Within r2SCAN+rVV10, InAlS2 (C2/m) is found to have an In-projected mean phonon frequency of 57 1/cm, an Al-projected mean phonon frequency of 326 1/cm and a S-projected mean phonon frequency of 234 1/cm.

CrF6Ir (R-3) was studied in r2SCAN+U, where its Cr-projected mean phonon frequency equals 335 1/cm, its Ir-projected mean phonon frequency equals 185 1/cm and its F-projected mean phonon frequency equals 353 1/cm.

Within r²SCAN, BiIn2MnS6 (P-1) is found to have a Bi-projected mean phonon frequency of 75 1/cm, a Mn-projected mean phonon frequency of 174 1/cm, an In-projected mean phonon frequency of 120 1/cm and a S-projected mean phonon frequency of 220 1/cm.

MnO6SnY2 (R3) was studied in r2SCAN+U, where its Y-projected mean phonon frequency equals 186 1/cm, its Mn-projected mean phonon frequency equals 188 1/cm, its Sn-projected mean phonon frequency equals 210 1/cm and its O-projected mean phonon frequency equals 409 1/cm.

Within r2SCAN+rVV10, BiCs3O3 (P213) is found to have a Cs-projected mean phonon frequency of 69 1/cm, a Bi-projected mean phonon frequency of 105 1/cm and an O-projected mean phonon frequency of 307 1/cm.

Within r²SCAN, BaO5RhSr2 (Immm) is found to have a Ba-projected mean phonon frequency of 89 1/cm, a Sr-projected mean phonon frequency of 157 1/cm, a Rh-projected mean phonon frequency of 255 1/cm and an O-projected mean phonon frequency of 363 1/cm.

Within r2SCAN+U, CoF6Rh (P-1) is found to have a Co-projected mean phonon frequency of 218 1/cm, a Rh-projected mean phonon frequency of 277 1/cm and a F-projected mean phonon frequency of 324 1/cm.

Na2Cu2ZrS4 (C2/m) was studied in r²SCAN, where its average phonon frequency equals 179 1/cm, its Debye temperature θ_D from the average phonon frequency equals 344 K, its width of the largest phonon bandgap equals 0 1/cm, its zero-point energy (ZPE) equals 33.3 meV atom⁻¹ and its c_V(298 K) equals 0.532 kJ/(kg K).

NaGdRe4O16·4H2O (P-4n2) was studied in r²SCAN, where its Na-projected mean phonon frequency equals 149 1/cm, its Gd-projected mean phonon frequency equals 124 1/cm, its Re-projected mean phonon frequency equals 193 1/cm, its O-projected mean phonon frequency equals 446 1/cm and its H-projected mean phonon frequency equals 1661 1/cm.

Within r2SCAN+U, MoO6Ta2 (P-31m) is found to have a Ta-projected mean phonon frequency of 167 1/cm, a Mo-projected mean phonon frequency of 215 1/cm and an O-projected mean phonon frequency of 456 1/cm.

Within r2SCAN+U, O8SnV3 (P1) is found to have a Sn-projected mean phonon frequency of 203 1/cm, a V-projected mean phonon frequency of 317 1/cm and an O-projected mean phonon frequency of 456 1/cm.

Al5La3S12 (Ia-3d) was studied in r²SCAN, where its La-projected mean phonon frequency equals 109 1/cm, its Al-projected mean phonon frequency equals 299 1/cm and its S-projected mean phonon frequency equals 246 1/cm.